[PET-MAD-S 1.6 (machine-learned potential)] CaPdIn (space group #157), Li-for-Pd substitution (Li_Pd) (next to 3 Ca and 6 In), 1 in 9: substitutional energy = 1.2 eV
[r²SCAN] Ti2Mo2CN3 (space group #156), Nb-for-Ti substitution (Nb_Ti) (next to 3 C and 3 N), 1 in 8 (remark: doubtful: the cells may differ in a second way, such as a distortion that only some of them made, so their differences needn't come from the stated change): average DOS within approximately ±0.4 eV of the Fermi level = 0.344 states/eV per atom, spin polarisation near the Fermi level = -7.80 %, total spin magnetic moment of the cell = 3.018 μ_B
[r²SCAN+D3(BJ)] Zr2TiS6 (space group C2/m), sheet, 2 layers: cleaving energy = 0.4 J/m2
[HSE06] Ti3Se4 (space group P63/m), Ir substituting for Ti, 1 in 12: average DOS within approximately ±0.4 eV of the Fermi level = 0.430 states/eV per atom
[LDA] SrGa2O4 (space group I-42d), neutral Sr vacancy, 28-atom cell, from the pure elements (remark: doubtful: it includes the strain energy of another functional's geometry): defect formation energy = 9.7 eV
[PET-OMat-S (machine-learned potential)] HfNi2Cu (space group I4/mmm), (100) surface, 5.6 Å film: surface energy σ = 2.0 J/m2
[LDA] MgTl2SiTe4 (space group #121), (100)-oriented surface, 8.3 Å film: E_vac − E_CBM = 4.8 eV
[PBEsol] BaGaSbF (space group #129), (100)-oriented surface, 9.6 Å film: E_vac − E_CBM = 3.2 eV
[r²SCAN+D3(BJ)] InGa2AlAs4 (space group Amm2), Be substituting for Al, 1 in 4: calculated largest gap near EF = 1.008 eV, calculated gap between the highest occupied and lowest unoccupied levels = 0.000 eV
[WC] Ba3Ga2Ge2 (space group #71) (remark: doubtful: it includes the strain energy of another functional's geometry): enthalpy of formation = -0.7 eV atom⁻¹
[r²SCAN+SOC] BaRhCu2 (space group #160), neutral vacancy on the Ba sublattice (V_Ba), 32-atom cell, from the pure elements (remark: doubtful: it includes the strain energy of another functional's geometry): defect formation energy = 3.0 eV
[optB88-vdW] BaTa2S6 (space group C2/m) (remark: doubtful): hole effective mass (harmonic mean over directions) = 0.553 m0